DFT results

At the r²SCAN ΔSCF on HSE06 geometries level, a Si atom (bonded to 4 O at 1.59 to 1.64 Å; 4.0 Å from the defect's centre; 2.2 Å into the amorphous SiO2 from the interface) at an O dangling bond (backed by one Si) (charge 0; spin moment 1 μB; 4.2 Å into the amorphous SiO2 from the interface) in a stack of SiO2 on (111)-oriented Si (remark: atoms' shifts narrowly missed their lab check; one small model of the interface; the mean of any spin-split line; atoms move off their sites; the defect has rebonded away from its first site; the frozen core made Si's shifts 12% too large in test molecules) shows a Si 2p core-level shift (CLS) referenced to the same atom in the defect-free cell of 0.24 eV.
According to r²SCAN ΔSCF on HSE06 geometries, a Si atom (bonded to 1 O at 1.82 Å and 3 C at 1.85 to 1.86 Å; 1.9 Å from the defect's centre; 2.3 Å into the 4H-SiC from the interface) at a C vacancy (charge 0; 2.2 Å into the 4H-SiC from the interface) in a stack of SiO2-covered 4H-SiC(11-20) (remark: atoms' shifts narrowly missed their lab check; one small model of the interface; atoms move off their sites; the frozen core made Si's shifts 12% too large in test molecules) has a Si 2p CLS vs. the mean BE inside defect-free 4H-SiC of 1.07 eV.
According to r²SCAN ΔSCF, Au on Si's site in 4H-SiC (P63mc) (4H polytype, charge -3, on the Si site with 4 C at 1.89 to 1.90 Å, atom: Si with 4 C at 1.79 to 1.91 Å, 3.1 Å from the defect) (remark: such values missed their lab check; the frozen core may make Si's shifts 10 to 20% too large) has a Si 2p BE shift referenced to the same crystallographic site in the pristine host of -1.45 eV, a Si 2p core-level shift with respect to the site-averaged pristine bulk value of -1.43 eV, a Si 2p initial-state CLS vs. the equivalent site in defect-free bulk of -1.42 eV and a core-hole screening component of the silicon 2p XPS chemical shift vs. the same crystallographic site in the defect-free crystal of -0.03 eV.
At the HSE06 ΔSCF level, a Si atom (bonded to 2 O at 1.59 to 1.60 Å, 1 H at 1.65 Å and 1 Si at 2.30 Å; bonded to the added H; 0.2 Å into the Si from the Si/SiO2 interface at the channel's upper face) at interstitial H (charge +1; 0.9 Å into the Si from the Si/SiO2 interface at the channel's upper face) in a stack of HfO2/SiO2 on Si(001) (remark: atoms' shifts narrowly missed their lab check; one small model of the interface; the frozen core made Si's shifts 12% too large in test molecules) shows a Si 2p core-level shift (CLS) referenced to the same atom in the defect-free cell of 1.12 eV.